| crystal | space group | system | functional | remark | result |
|---|---|---|---|---|---|
| CrSnS4 | Cmmm | - | PET-OMat-S (machine-learned potential) | without LO-TO splitting | highest phonon wavenumber at q = 0 (without LO–TO splitting) 346 1/cm |
| CN2Ti3 | Immm | +2.4% biaxial strain in the (010) plane, other dimensions held | r²SCAN | - | electronic DOS in a window of about ±0.2 eV centered on the Fermi energy 0.367 states/eV per atom; strain energy 22.18 meV atom⁻¹; average in-plane stress (tensile positive) 14.63 GPa |
| Co3Fe2Ni3 | P4mm | +3% biaxial strain in the (001) plane | GGA-PBEsol | - | volume 10.8 A^3/atom |
| NbSn3S8 | - | sheet, +1% biaxial strain in its plane | GGA-PBEsol | - | electronic DOS in a window of about ±0.2 eV centered on the Fermi energy 0.361 states/eV per atom |
| SSeZr | P-3m1 | on the lattice of SnSSe | PBE+D3(BJ) | doubtful | low-frequency dielectric constant 43.9 |
| Al2O6PbTi | P4/mmm | at 10 GPa | GGA-PBE | - | harmonic mean of the directional hole effective masses 0.387 m₀ |
| Mg2S6ScTa | Fm-3m | - | GGA-PBE | - | enthalpy of formation -0.72 eV atom⁻¹ |
| FeNiSbBr | P3m1 | - | GGA-PBEsol | - | unit cell dimension a 3.860 angstrom; lattice parameter c 5.370 angstrom; density ρ 7.578 g/cc; mean NN distance 2.560 angstrom |